Simulation summary

* Cs5Na3Br8 (space group Pmmm): r2SCAN+rVV10 volumetric mass density 3.78 g/cc, decomposition energy (negative if stable) 74 meV per atom, cohesive energy 3.08 eV atom⁻¹
* tetragonal Ruddlesden-Popper Sr3Hf2O7 (space group I4/mmm), nonmagnetic calculation: PBE formation energy -3.20 eV atom⁻¹
* BaMgSi2O6 (space group I4/m): r2SCAN formation energy -3.06 eV atom⁻¹
* Ac5SbSe4 (space group P6_3/mmc): r2SCAN+rVV10 volumetric mass density 7.94 g/cc, cohesive energy 5.28 eV atom⁻¹